Computed values

MnSi2Th(170) surface in Cmcm by r2SCAN → surface energy per unit area 1.29 J/m²
AlNi4Si3(11-23) surface in R3, NM calculation by r2SCAN → surface energy per unit area 1.25 J/m²